Hf3Si3N8 [R-3m] / PET-MAD-S 1.6+D3(BJ) (machine-learned potential) / c44: 79.49 GPa / VRH Poisson's ratio: 0.339 / polycrystalline P-wave velocity: 6.607 km/s / transverse elastic wave velocity in the polycrystal: 3.260 km/s / Debye temperature Θ_D from the average sound velocity: 496.2 K
fcc gold / optB88-vdW / c44: 27.19 GPa [measured: C44 = 42 GPa (fcc)]
In4P3Sb [R3m] / GGA-PBEsol / c44: 23.40 GPa / VRH Poisson's ratio: 0.317 / empirical Vickers hardness estimate: 3.650 GPa / polycrystalline P-wave velocity: 4.217 km/s / transverse elastic wave velocity in the polycrystal: 2.182 km/s / Debye temperature Θ_D from the average sound velocity: 240.8 K
wurtzite GaSb [P63mc], at 0.5 GPa / MACE-MPA-0 (machine-learned potential) / c44: 23.11 GPa / VRH Poisson's ratio: 0.282 / polycrystalline P-wave velocity: 4.025 km/s / transverse elastic wave velocity in the polycrystal: 2.219 km/s / Debye temperature Θ_D from the average sound velocity: 238.5 K [measured: GaSb (F-43m) at ambient pressure: longitudinal speed of sound = 4.26 km/s (298 K), transverse speed of sound = 2.52 km/s, Debye temperature = 265 K (bulk value); GaSb (sphalerite, F-43m) at ambient pressure: Poisson's ratio = 0.3]